Computed values

## Hf6GaAl (P-6m2)
MACE-MPA-0 (machine-learned potential) results
formation energy: -0.2 eV per atom

## Cd₂PbSeTe₂ (I4/mmm)
r2SCAN results
formation energy: -0.5 eV per atom

## GaCsTe₂ (Ama2)
PET-MAD-S 1.6 (machine-learned potential) results
formation energy: -0.9 eV per atom

## Co₂Ir₃ (I4/mmm)
PET-OMat-S (machine-learned potential) results
formation energy: 0.0 eV per atom

## GaMgBSe₂STe (P1)
SG4 results
remark: doubtful: it includes the strain energy of another functional's geometry
formation energy: -0.5 eV per atom

## Sn₂AuSb₃ (Cm), Cm site ordering
OFR2 results
remark: doubtful: it includes the strain energy of another functional's geometry
formation energy: 0.0 eV per atom

## Ta₄As₅ (I4/m)
SevenNet-l3i5 (machine-learned potential) results
formation energy: -0.3 eV per atom

## MoRu₂VN₄ (P3m1)
RPA@r2SCAN results
formation energy: 0.0 eV per atom

## SnHf₂Se₃Te₃ (P3m1)
HSE06+D3(BJ) results
remark: doubtful: it includes the strain energy of another functional's geometry
formation energy: -0.9 eV per atom

## AgAuSc (P4/mmm)
optB88-vdW results
formation energy: -0.6 eV per atom

## CrWMo2C2N2 (P-3m1)
MACE-MPA-0 (machine-learned potential) results
formation energy: -0.2 eV per atom

## TiCd₆O₈ (Fm3̄m)
r2SCAN results
formation energy: -1.7 eV per atom

## AlGa₄In₃Sb₈ (Pm)
PBEsol results
formation energy: -0.1 eV per atom

## Al₂Rh₄FeMg (P4/mmm)
LDA results
remark: doubtful: it includes the strain energy of another functional's geometry
formation energy: -0.7 eV per atom

## Ir₂NbTiY (I4̄m2)
TM results
formation energy: -0.6 eV per atom

## AlNi₁₂Si₃ (P4/mmm)
r2SCAN results
formation energy: -0.4 eV per atom

## FeCaOSe (P2₁)
PBEsol results
formation energy: -1.5 eV per atom

## Y4Pb3Si5 (C2)
PBEsol results
formation energy: -0.3 eV per atom

## La2RuGa10 (I4/mmm)
SOGGA results
formation energy: -0.5 eV per atom

## HgCd4SSe4 (R3m)
HSE06 results
formation energy: -0.7 eV per atom

## Al₃B₃P₄As₂ (P3m1)
MS2 results
formation energy: -0.3 eV per atom

## CsNbCl3 (P63/mmc)
MACE-MPA-0 (machine-learned potential) results
remark: doubtful: it relaxed to a cell whose proportions differ from the given one's by over 8%
formation energy: -1.4 eV per atom

## Mo₄Hf₃N₇ (C2/m)
r2SCAN+SOC results
remark: doubtful: it includes the strain energy of another functional's geometry
formation energy: -1.0 eV per atom

## Hf₂SnS₂Se₄ (P3m1)
HSE06 results
remark: doubtful: it includes the strain energy of another functional's geometry
formation energy: -1.2 eV per atom

## Rb2KNF6 (Fm-3m)
LDA results
formation energy: -1.8 eV per atom

## ZnAl4As4Te (R3m)
optB86b-vdW results
formation energy: -0.4 eV per atom

## In4GaP2As3 (Cm)
PBEsol results
formation energy: -0.2 eV per atom

## Au₂Rh₂Ca₄CN (I4/mmm)
WC results
formation energy: -0.7 eV per atom

## MnNiY (Pmma)
r2SCAN results
formation energy: 0.1 eV per atom

## MgSn2P2 (Cmc21)
PET-MAD-S 1.6 (machine-learned potential) results
formation energy: -0.2 eV per atom

## Bi₂Zr₃As (Cmcm)
PBEsol results
formation energy: -0.7 eV per atom

## GaInFe₆B (P6̄), moments aligned ferromagnetically
r2SCAN results
formation energy: 0.0 eV per atom